| Compound | Space group | System | Theory | Remark | Result |
|---|---|---|---|---|---|
| dinickel silicide | Pnma | bound F–vacancy pair, with the vacancy on the Si site,, F next to 10 Ni, including the vacancy's formation, F taken from F2 gas, removed Si referred to the pure element | RPBE on rescaled r²SCAN geometries | not checked against measurements | heat of solution without zero-point correction 1.22 eV; energy of dissolution (r2SCAN ZPVE included) 1.22 eV |
| a-SiO₂ with a low mass density | - | one N2 molecule, at one cell's lowest site, centred 3.26 Å from the nearest atom of the undisturbed glass, closest contact N to O 3.17 Å | r²SCAN on r²SCAN+rVV10 geometries | not checked against measurements; the glass is a bond-switching model | incorporation energy relative to the isolated gas species (negative if bound) -0.09 eV |
| zirconium | P6₃/mmc | Co(Zr) | RPBE on r²SCAN geometries | not checked against measurements | solution energy of Co relative to bulk Co 0.83 eV |
| titanium trialuminide | I4/mmm | bound N–vacancy pair, with the vacancy on the Al site,, the lowest of the inequivalent Al sites, N next to 3 Al and 2 Ti, including the vacancy's formation, N taken from NH3 with release of H2, removed Al referred to the pure element | r²SCAN+rVV10 on rescaled r²SCAN geometries | not checked against measurements | heat of solution without zero-point correction 1.54 eV; energy of dissolution (r2SCAN ZPVE included) 1.11 eV |
| extra Al atom in H-free amorphous silicon oxycarbide with 9% C | - | charge +1, Fermi level at mid-gap, mean over cells' lowest sites | DD-PBE0 on r²SCAN geometries | not checked against measurements; the glass is a bond-switching model; the glass settled further in some cells | solution energy with a gas-phase Al atom as reference -3.20 eV |
| titanium disilicide | Fddd | Fe(Si) | PBEsol on r²SCAN geometries | not checked against measurements | heat of solution of iron (references: bulk Fe and bulk Si) 1.72 eV |
| ditungsten carbide | P-31m | Cu(W) | PBEsol on r²SCAN geometries | not checked against measurements | heat of solution of copper (references: bulk Cu and bulk W) 1.30 eV |
| Ta4N5 | I4/m | Ag on N's site, the lowest of the inequivalent sites | RPBE on r²SCAN geometries | not checked against measurements | Ag impurity formation energy, referenced to bulk Ag and N₂ 4.54 eV |
| ZrB2 | P6/mmm | Cu on B's site, rich limits set by the pure elements or spontaneous vacancies, ignoring other compounds | RPBE on r²SCAN geometries | not checked against measurements; may not be converged with the cell's size | E_sol(Cu), Zr-rich, μ_Cu = E_bulk(Cu) 1.01 eV; E_sol(Cu), B-rich, μ_Cu = E_bulk(Cu) 2.51 eV |
| NiSi | Pnma | Na on Si's site | RPBE on r²SCAN geometries | not checked against measurements | heat of solution of sodium (references: bulk Na and bulk Si) 2.04 eV |
| trinickel aluminide | Pm-3m | Clᵢ, most stable site, Cl taken from HCl with release of H2 | PBEsol on rescaled r²SCAN geometries | not checked against measurements; run without spin, though r2SCAN would give the crystal moments; the small cell strains the interstitial, raising its energy | heat of solution without zero-point correction 4.50 eV; energy of dissolution (r2SCAN ZPVE included) 4.52 eV |
| TiB2 | P6/mmm | Co on B's site | optB86b-vdW on r²SCAN geometries | not checked against measurements; may not be converged with the cell's size | heat of solution of cobalt (references: bulk Co and bulk B) 3.71 eV |
| amorphous carbon hydrogenated to 36 at.% H (model composition C₉₆H₅₄) | - | one triplet O2 molecule, at one cell's lowest site, centred 2.17 Å from the nearest atom of the undisturbed glass, closest contact O to H 2.18 Å | PBE0-D3(BJ) on r²SCAN+rVV10 geometries | not checked against measurements; the glass is a bond-switching model; the search can miss sites where the gas takes an electron or reacts | incorporation energy relative to the isolated gas species (negative if bound) 0.26 eV |
| BPSG oxide with atomic ratios B/Si = 3/14 and P/Si = 2/14 (simulation cell Si₂₈B₆P₄O₇₅) | - | one Cl2 molecule, at one cell's lowest site, centred 2.94 Å from the nearest atom of the undisturbed glass, closest contact Cl to O 2.81 Å | r²SCAN+rVV10 | not checked against measurements; the glass is a bond-switching model | incorporation energy relative to the isolated gas species (negative if bound) -0.53 eV; ZPE term in the dissolution energy 0.03 eV |
| titanium monosilicide | Pnma | bound O–vacancy pair, with the vacancy on the Si site,, O next to 5 Ti, including the vacancy's formation, O taken from H2O with release of H2, removed Si referred to the pure element | r2SCAN | not checked against measurements | heat of solution without zero-point correction 0.79 eV; zero-point-corrected energy of solution ΔE_sol 0.56 eV |
| non-crystalline Ta₂O₅ | - | one Ar atom, at one cell's lowest site, centred 3.22 Å from the nearest atom of the undisturbed glass, closest contact Ar to O 3.23 Å | rev-vdW-DF2 on r²SCAN+rVV10 geometries | not checked against measurements; a learned potential made the glass | incorporation energy relative to the isolated gas species (negative if bound) -0.27 eV |
| titanium silicon carbide | P6₃/mmc | Cuᵢ | RPBE on r²SCAN geometries | not checked against measurements | solution energy of Cu relative to bulk Cu 0.78 eV |
| AlMo₃ | Pm-3n | bound Cl–vacancy pair, with the vacancy on the Mo site,, Cl next to 3 Al and 6 Mo, including the vacancy's formation, Cl taken from HCl with release of H2, removed Mo referred to the pure element | r2SCAN | not checked against measurements | heat of solution without zero-point correction 4.86 eV; zero-point-corrected energy of solution ΔE_sol 4.85 eV |
| an extra Ir atom in amorphous Ni55W45 | - | relaxed from the largest voids, mean over sites | r2SCAN | not checked against measurements; a learned potential made the glass | solution energy relative to bulk Ir -0.44 eV; saddle-point solution energy of the lowest-barrier hop vs. bulk Ir 1.81 eV |
| titanium | P6₃/mmc | O–vacancy complex, O next to 5 Ti, including the vacancy's formation, O taken from O2 gas | r²SCAN+rVV10 on rescaled r²SCAN geometries | not checked against measurements; a site further from the vacancy may bind it more | heat of solution without zero-point correction -3.73 eV; energy of dissolution (r2SCAN ZPVE included) -3.70 eV |
| ruthenium | P6₃/mmc | N–vacancy complex, N next to 3 Ru, including the vacancy's formation, N taken from NH3 with release of H2 | RPBE on rescaled r²SCAN geometries | not checked against measurements | heat of solution without zero-point correction 4.39 eV; energy of dissolution (r2SCAN ZPVE included) 3.98 eV |
| TiAlN2 | I41/amd | Li on Al's site, an ordered alloy | optB86b-vdW on r²SCAN geometries | not checked against measurements | heat of solution of lithium (references: bulk Li and bulk Al) -0.26 eV |
| an extra Mg atom in organosilicate glass (SiCOH) with CH2 as a quarter of its bridges | - | charge +1, Fermi level at mid-gap, mean over cells' lowest sites | r2SCAN | not checked against measurements; the glass is a bond-switching model | solution energy relative to bulk Mg 1.23 eV; solution energy with a gas-phase Mg atom as reference -0.48 eV |
| TaN | P-6m2 | Al on N's site | optB86b-vdW on r²SCAN geometries | not checked against measurements; may not be converged with the cell's size | Al impurity formation energy, referenced to bulk Al and N₂ 9.53 eV |
| scandium trialuminide | Pm-3m | Clᵢ, most stable site, Cl taken from Cl2 gas | PBEsol on rescaled r²SCAN geometries | not checked against measurements | heat of solution without zero-point correction 3.15 eV; energy of dissolution (r2SCAN ZPVE included) 3.17 eV |
| Li-atom interstitial in amorphous SiCN:H film material with hydrogen concentration of 39 at.% | - | charge +1, Fermi level at mid-gap, mean over cells' lowest sites | HSE06 on r²SCAN geometries | not checked against measurements; the glass is a bond-switching model; the glass settled further in some cells | solution energy with a gas-phase Li atom as reference -2.21 eV |
| nickel monoaluminide | Pm-3m | Zn(Al) | RPBE on r²SCAN geometries | not checked against measurements | heat of solution of zinc (references: bulk Zn and bulk Al) 0.81 eV |
| copper dialuminide | I4/mcm | Iᵢ, most stable site, I taken from HI with release of H2 | PBEsol on rescaled r²SCAN geometries | not checked against measurements; the small cell strains the interstitial, raising its energy | heat of solution without zero-point correction 4.01 eV; energy of dissolution (r2SCAN ZPVE included) 4.02 eV |
| amorphous GeS2 | - | one H2 molecule, at one cell's lowest site, centred 3.29 Å from the nearest atom of the undisturbed glass, closest contact H to S 3.15 Å | r²SCAN on r²SCAN+rVV10 geometries | not checked against measurements; a learned potential made the glass | incorporation energy relative to the isolated gas species (negative if bound) -0.04 eV |
| amorphous HfO₂ with one added Co atom | - | charge +3, Fermi level at mid-gap, mean over cells' lowest sites | PBEsol on r²SCAN geometries | not checked against measurements; a learned potential made the glass; this method may prefer other sites | solution energy relative to bulk Co 2.44 eV; solution energy with a gas-phase Co atom as reference -3.38 eV |
| hydrogenated amorphous silicon carbide (SiC:H) with 42% H (modelled as Si40C44H60) | - | one HCl molecule, at one cell's lowest site, centred 2.25 Å from the nearest atom of the undisturbed glass, closest contact H to C 1.79 Å | r²SCAN+rVV10 | not checked against measurements; the glass is a bond-switching model; for the intact gas, which may also react with the glass | incorporation energy relative to the isolated gas species (negative if bound) -0.20 eV; ZPE term in the dissolution energy 0.05 eV |
| iridium | Fm-3m | H–vacancy complex, H next to 3 Ir, including the vacancy's formation, H taken from H2 gas | r2SCAN | not checked against measurements | heat of solution without zero-point correction 1.71 eV; zero-point-corrected energy of solution ΔE_sol 1.75 eV |